Simulation summary

r2SCAN predicts that VAl2B4 in R-3m has a formation energy of -0.27 eV per atom.
r2SCAN predicts that Ba2PtAg in P2_1/m has a formation energy of -0.58 eV per atom.
r2SCAN+rVV10 predicts that diamond-cubic Ge in Fd-3m has a formation energy of 0.00 eV per atom.
PBE gives GdTaIr6 in Fm-3m a formation energy of -0.50 eV per atom.
r2SCAN+rVV10 predicts that Ti2CCl2 in R-3m has a formation energy of -1.66 eV per atom.
Experiment gives LaSi (Pnma) a formation enthalpy of -130 kJ/mol (298 K). r2SCAN gives LaSi in Cmcm a formation energy of -0.81 eV per atom.
PBEsol gives SrGa2 in Imma a formation energy of -0.52 eV per atom.
r2SCAN+rVV10 gives Hg3PCl3 in R-3m a formation energy of -0.62 eV per atom.
r2SCAN+rVV10 gives Sr4Bi2O in I4/mmm a formation energy of -1.74 eV per atom.
r2SCAN predicts that Li6O(O2)2 in P-3m1 has a formation energy of -1.56 eV per atom.
r2SCAN+rVV10 gives LiOsP in P4/nmm a formation energy of -0.51 eV per atom.
Measurements on MgI2 (P-3m1) find a formation enthalpy of -86.8 kcal/mol (298 K). r2SCAN+rVV10 predicts that CdI2-type MgI2 in P-3m1 has a formation energy of -1.22 eV per atom.